Pt at the Σ5 (310)[001] symmetric tilt grain boundary in bcc Mo (substituting on the most compressed Mo site, one solute atom per 0.78 nm²) was studied in DFT (r2SCAN) (remark: this method missed its lab check), where its solute segregation energy, referenced to a substitutional site in bulk Mo (negative values favour segregation) equals -0.04 eV.